- Mn₂GeBr₆ (C2/m), Te substituting for Br (next to 2 Ge and 1 Mn), site fraction 1/24: rVV10 net spin magnetisation per cell 39 μ_B, largest single-site spin moment (m_max) 4.511 μ_B
- MgSn5 (P-62m): rev-vdW-DF2 N(E) within ~0.2 eV of EF 0.504 states/eV per atom
- TaZrN₃ (Pnma): r2SCAN+D3(BJ)-ATM average volume per atom 10.7 Å³/atom
- CaY2ZrP4 (P2/m), Nb substituting for Zr, 1 in 4: DFT-r2SCAN N(E) within ~0.4 eV of EF 0.165 states/eV per atom